Computed values

BaCuSn (P$\bar{6}$m2, hexagonal), neutral tin self-interstitial (Sn$_{i}$), 24-atom cell by PBEsol -> electronic DOS in a window of about ±0.4 eV centered on the Fermi energy 0.615 states/eV per atom
fluorite-type AuAl$_2$ by TM -> electronic DOS in a window of about ±0.4 eV centered on the Fermi energy 0.297 states/eV per atom
SrMg$_6$La$_5$ (C2/m, monoclinic), neutral magnesium vacancy (VMg) (next to 6 La, 6 Mg and 2 Sr), 24-atom cell by PBEsol -> electronic DOS in a window of about ±0.4 eV centered on the Fermi energy 1.111 states/eV per atom
Ba$_4$Cu$_3$O$_6$Se (Im$\bar{3}$m, cubic) by LDA -> electronic DOS in a window of about ±0.4 eV centered on the Fermi energy 0.174 states/eV per atom
L12 PtNi$_3$, magnesium substitutional on platinum (MgPt), 1 in 8 by PBEsol -> electronic DOS in a window of about ±0.4 eV centered on the Fermi energy 1.454 states/eV per atom, M$_{tot}$ per cell 17.62 μB, maximum site-projected spin moment 0.664 μB
MoMnIr$_2$ (P4/mmm, tetragonal) by BEEF-vdW (remark: doubtful) -> electronic DOS in a window of about ±0.4 eV centered on the Fermi energy 0.677 states/eV per atom, spin polarization ratio near the Fermi energy -11.75 %, maximum site-projected spin moment 1.913 μB
InB4Sb5 (Cm), Si substituting for B (site 2 of 2), 1 in 12 by optB88-vdW -> electronic DOS in a window of about ±0.4 eV centered on the Fermi energy 0.185 states/eV per atom
UNiB4 (I4/mmm), C substituting for B (3-fold site), 1 in 32 by LDA -> electronic DOS in a window of about ±0.4 eV centered on the Fermi energy 0.982 states/eV per atom, spin polarization ratio near the Fermi energy 20.94 %, M$_{tot}$ per cell 6.444 μB, maximum site-projected spin moment 0.702 μB